Simulation summary

| Crystal | Symmetry | Case | Theory | Remark | Result |
|---|---|---|---|---|---|
| Zn2Ga2N2SO | Pm | - | r²SCAN | - | hole conductivity effective mass (directional harmonic mean) 0.441 m0; mixing enthalpy with respect to Pmc21 ZnGaNO and Pmc21 ZnGaNS 72.83 meV atom⁻¹ |
| Ga$_{4}$NbO$_{16}$P$_{2}$V | I-4, no. 82 | - | GGA-PBEsol | doubtful | hole conductivity effective mass (directional harmonic mean) 8.048 m0 |
| BaCa$_{4}$Se$_{2}$Te$_{3}$ | Cm, no. 8 | - | GGA-PBEsol | - | hole conductivity effective mass (directional harmonic mean) 0.363 m0; highest Γ-point phonon frequency of the simulation cell 205.8 cm^-1; mixing enthalpy with respect to C2/m BaCa$_{4}$Te$_{5}$ and C2/m BaCa$_{4}$Se$_{5}$ 15.53 meV atom⁻¹ |
| AgCsS$_{3}$ | C2/c, no. 15 | - | r²SCAN | - | hole conductivity effective mass (directional harmonic mean) 1.848 m0 |
| LaBi3In4O12 | Pm | - | revTPSS | doubtful | hole conductivity effective mass (directional harmonic mean) 3.056 m0 |
| Ag$_{2}$BGaO$_{4}$ | I-4, no. 82 | - | TASK | doubtful | hole conductivity effective mass (directional harmonic mean) 3.120 m0 |
| ordered AlP$_{0.5}$As$_{0.5}$ | I-42d, no. 122 | - | MS-PBEl | - | hole conductivity effective mass (directional harmonic mean) 0.325 m0 |
| perovskite CsCaH3 | Pm-3m | - | vdW-DF | - | hole conductivity effective mass (directional harmonic mean) 1.060 m0; arithmetic mean of the Voigt and Reuss shear moduli 19.25 GPa; isotropic Young's modulus in the Voigt–Reuss–Hill (VRH) scheme 44.81 GPa; elastic stiffness constant C$_{11}$ 44.97 GPa; elastic stiffness constant C$_{12}$ 10.84 GPa; elastic stiffness constant C$_{44}$ 20.87 GPa |
| SSeSn | C2/m, no. 12 | two-dimensional structure, 1L | rVV10 | - | hole conductivity effective mass (directional harmonic mean) 0.420 m0 |
| As$_{2}$HgK$_{2}$Na$_{2}$ | R-3m, no. 166 | - | LDA | - | hole conductivity effective mass (directional harmonic mean) 1.036 m0 |
| H$_{2}$LuO$_{2}$S$_{2}$Y | Pm, no. 6 | - | MS-PBEl | - | hole conductivity effective mass (directional harmonic mean) 1.033 m0; mixing enthalpy with respect to P21/m YHOS and P21/m LuHOS 1.659 meV atom⁻¹ |
| GeMgO$_{4}$Zn | Cm, no. 8 | - | LAK | doubtful | hole conductivity effective mass (directional harmonic mean) 2.590 m0 |
| GeSSe$_{5}$Sn$_{2}$ | Cm, no. 8 | - | r2SCAN+D3(BJ) | doubtful: two programs disagree under rev-vdW-DF2 | hole conductivity effective mass (directional harmonic mean) 0.434 m0 |
| Bi2SnO5 | Cmc21 | - | GGA-PBEsol | doubtful | hole conductivity effective mass (directional harmonic mean) 1.677 m0 |
| NbO$_{10}$V$_{3}$ | Pm, no. 6 | - | MS1 | - | hole conductivity effective mass (directional harmonic mean) 3.004 m0 |
| SrScCuSeTe2 | Cmcm | - | r2SCAN-L | - | hole conductivity effective mass (directional harmonic mean) 0.364 m0 |